formula; space group; system; method; result
InSbSSe2; P3m1; -; HSE12s; computed electronic band gap 0.8 eV
intermetallic AuAl8; I4/mmm; -; AM05; density of states within about 0.2 eV of the Fermi energy 0.333 states/eV per atom
Na2InBiI6; R3; +1% biaxial strain in the (0001) plane; GLLB-SC; hole effective mass (harmonic mean over directions) 0.530 m_0
AuNiSn; P-62m; +0.8% biaxial strain in the (11-20) plane; PET-OMAD-S (machine-learned potential); "energy difference ΔE with respect to the unstrained lattice 0.598 meV per atom; average in-plane stress (tensile positive) 0.702 GPa"